formula; space group; case; measured; theory; result
gahnite (zinc aluminate); -; Se substitutional on O, 1 of 16 replaced; -; r²SCAN; "unit-cell parameter a 8.239 Å; average distance from the impurity site to the 4 nearest atoms 2.312 Å; ΔV/V (per-atom volumes) 6.053 %"
rock-salt cadmium monosulfide; Fm-3m, cubic; -; CdS (P63mc): bulk modulus 59 GPa; rev-vdW-DF2; bulk modulus 74 GPa
CdHgZnS3; P21, monoclinic; -; -; PBEsol; bulk modulus 66 GPa
Rb2TeO2F4 (101); I4/m, tetragonal; film 15.3 angstroms in thickness; -; PBEsol; ionization energy 6.45 eV